{"formula": "tetragonal HfVO4", "sg": "P-421m", "case": "ISPIN = 1", "xc": "PBEsol", "lattice constant a [Å]": 4.664, "lattice constant c [Å]": 6.052, "density [g/cm³]": 7.403, "mean distance to the nearest neighbour [Å]": 1.924}
{"formula": "trigonal Al2PAs", "sg": "P3m1", "case": "uniaxially strained by +1% along [0001]", "xc": "LDA", "lattice constant a [Å]": 3.903, "lattice constant c [Å]": 19.35, "density [g/cm³]": 3.120, "mean distance to the nearest neighbour [Å]": 2.388, "shortest distance from P to its first shell of neighbours [Å]": 2.365, "longest distance from P to its first shell of neighbours [Å]": 2.381}
{"formula": "tetragonal SrCaAl2O6", "sg": "P4/mmm", "case": "uniaxially strained by +0.75% along [001]", "xc": "PBE", "lattice constant a [Å]": 5.360, "lattice constant c [Å]": 3.818, "density [g/cm³]": 4.204, "mean distance to the nearest neighbour [Å]": 2.054, "shortest distance from O to its first shell of neighbours [Å]": 1.895, "longest distance from O to its first shell of neighbours [Å]": 1.909}
{"formula": "Fe2CoNi2", "sg": "I4mm", "xc": "PBEsol", "lattice constant a [Å]": 2.428, "lattice constant c [Å]": 18.10, "density [g/cm³]": 8.963, "mean distance to the nearest neighbour [Å]": 2.428, "shortest distance from Co to its first shell of neighbours [Å]": 2.428, "longest distance from Co to its first shell of neighbours [Å]": 2.531}
{"formula": "orthorhombic Hf2ZrTi2N5", "sg": "Imm2", "case": "+0.8% (100) biaxial strain", "xc": "r2SCAN", "lattice constant a [Å]": 3.123, "lattice constant b [Å]": 4.475, "lattice constant c [Å]": 15.81, "density [g/cm³]": 9.230, "mean distance to the nearest neighbour [Å]": 2.203, "shortest distance from Ti to its first shell of neighbours [Å]": 2.186}
{"formula": "trigonal Ag2Co7Sn3", "sg": "P3m1", "xc": "PBEsol", "lattice constant a [Å]": 4.208, "lattice constant c [Å]": 10.84, "density [g/cm³]": 9.835, "mean distance to the nearest neighbour [Å]": 2.504}
{"formula": "orthorhombic InAlAsSb", "sg": "Pmm2", "case": "-1.2% (001) biaxial strain", "xc": "PBE", "lattice constant a [Å]": 4.293, "lattice constant b [Å]": 4.334, "lattice constant c [Å]": 6.258, "density [g/cm³]": 4.827, "mean distance to the nearest neighbour [Å]": 2.601, "shortest distance from As to its first shell of neighbours [Å]": 2.533}
{"formula": "orthorhombic LuSc2N3", "sg": "Immm", "case": "uniaxially strained by +0.8% along [001]", "xc": "PBE", "lattice constant a [Å]": 3.251, "lattice constant b [Å]": 4.606, "lattice constant c [Å]": 9.844, "density [g/cm³]": 6.915, "mean distance to the nearest neighbour [Å]": 2.276, "shortest distance from N to its first shell of neighbours [Å]": 2.263}
{"formula": "tetragonal BaPbHf2O6", "sg": "P4/mmm", "case": "-3% (001) biaxial strain", "xc": "LDA", "lattice constant a [Å]": 3.962, "lattice constant c [Å]": 8.298, "density [g/cm³]": 10.17, "mean distance to the nearest neighbour [Å]": 2.164, "shortest distance from Hf to its first shell of neighbours [Å]": 1.981, "longest distance from Hf to its first shell of neighbours [Å]": 2.094}
{"formula": "L12 Ni3Ge", "sg": "Pm-3m", "case": "at 6 GPa", "xc": "PBEsol", "lattice constant a [Å]": 3.495, "density [g/cm³]": 9.670, "mean distance to the nearest neighbour [Å]": 2.472, "shortest distance from Ni to its first shell of neighbours [Å]": 2.472, "longest distance from Ni to its first shell of neighbours [Å]": 2.472, "change in volume [%]": -2.563, "measured": "Ni3Ge (ordered Cu3Au type, Pm-3m) at ambient pressure: a = 3.57 Å"}
{"formula": "Ga3Nb3N8", "sg": "Pm", "case": "+2% biaxial strain in the (100) plane", "xc": "PBE", "lattice constant a [Å]": 8.058, "lattice constant b [Å]": 3.414, "lattice constant c [Å]": 8.408, "density [g/cm³]": 4.870, "mean distance to the nearest neighbour [Å]": 1.940, "shortest distance from Ga to its first shell of neighbours [Å]": 1.916}
{"formula": "trigonal Hg2SSe", "sg": "P3m1", "case": "+1.2% (0001) biaxial strain", "xc": "PBEsol", "lattice constant a [Å]": 4.305, "lattice constant c [Å]": 6.887, "density [g/cm³]": 7.694, "mean distance to the nearest neighbour [Å]": 2.592, "shortest distance from Hg to its first shell of neighbours [Å]": 2.565, "longest distance from Hg to its first shell of neighbours [Å]": 2.680}